Calculated properties

[transition-state theory on RPBE//r2SCAN+rVV10] Si(100)-(2×1) with one OH and one H on each dimer, all OH on the same side of the dimer row, etch step (*Si)2(*SiH)Si(OH) + HF(g) → (*Si)(*SiH)SiF(OH) + *SiH (HF breaking the Si-Si back bond), simulation cell with a 1.18 nm² cross-section parallel to the surface (remark: r2SCAN+rVV10 missed its lab check on barriers): lg(r/s⁻¹) per free surface site at 25 °C, starting from the gas at a pressure of 1 Torr = -21.8, lg(r/s⁻¹) per free surface site at 250 °C, starting from the gas at a pressure of 1 Torr = -11.2, lg(r/s⁻¹) per free surface site at 600 °C, starting from the gas at a pressure of 1 Torr = -5.4, log10(k/s⁻¹) from the adsorbed state at 25 °C = -17.3, log10(k/s⁻¹) from the adsorbed state at 250 °C = -4.2, log10(k/s⁻¹) from the adsorbed state at 600 °C = 2.8